First-principles data

BrCl (space group Cm) | PET-OMat-S+D3(BJ) (machine-learned potential) | highest Gamma-point phonon wavenumber of the calculated cell 333.9 cm⁻¹
CaClAt (space group P4/nmm) | r²SCAN+D3(BJ) | highest Gamma-point phonon wavenumber of the calculated cell 251.0 cm⁻¹
MoN2 (space group P6_422) | r²SCAN+D3(BJ) | highest Gamma-point phonon wavenumber of the calculated cell 1139 cm⁻¹
PtTeSe (space group P3m1) | MACE-MPA-0 (machine-learned potential) | highest Gamma-point phonon wavenumber of the calculated cell 175.4 cm⁻¹
Li2PbGeS4 (space group I-42m) | HSE06 | highest Gamma-point phonon wavenumber of the calculated cell 399.0 cm⁻¹
SnSeS (space group P2/m) | r²SCAN+rVV10 | highest Gamma-point phonon wavenumber of the calculated cell 317.1 cm⁻¹ | E_mix (ref. SnSe2 and SnS2, both R-3m) 6.539 meV/atom
Li2SnGeSe4 (space group Cm) | HSE06 | highest Gamma-point phonon wavenumber of the calculated cell 338.5 cm⁻¹
LiFeBr4 (space group Cmmm) | PBEsol (remark: doubtful: it relaxed to a cell whose proportions differ from the given one's by over 8%) | highest Gamma-point phonon wavenumber of the calculated cell 330.1 cm⁻¹ | maximum local spin moment 3.628 μ_B
Zn2SSe (space group I-42d) | r2SCAN | highest Gamma-point phonon wavenumber of the calculated cell 311.6 cm⁻¹
ZnCdSe2 (space group Cm) | PBEsol | highest Gamma-point phonon wavenumber of the calculated cell 209.8 cm⁻¹
Ca2MgIn3Zn6 (space group I4mm) | PET-OMAD-S (machine-learned potential) | highest Gamma-point phonon wavenumber of the calculated cell 211.8 cm⁻¹
CdGa2 (space group I4_1/amd) | PET-OMat-S (machine-learned potential) | highest Gamma-point phonon wavenumber of the calculated cell 213.3 cm⁻¹
Zr3SnO8 (space group Cm) | rigid-ion Morse (force field) | highest Gamma-point phonon wavenumber of the calculated cell 1003 cm⁻¹ | E_mix (ref. SnO2 and ZrO2, both C2/m) 1.412 meV/atom
Ba3GeO (space group Pm-3m) | vdW-DF3-opt1 | highest Gamma-point phonon wavenumber of the calculated cell 321.2 cm⁻¹
Al2SnI6 (space group R3) | HSE06+D3 | highest Gamma-point phonon wavenumber of the calculated cell 458.1 cm⁻¹
BeZnTeS (space group Cm) | r2SCAN | highest Gamma-point phonon wavenumber of the calculated cell 526.3 cm⁻¹ | E_mix (ref. BeZnS2 and BeZnTe2, both Cm) 65.66 meV/atom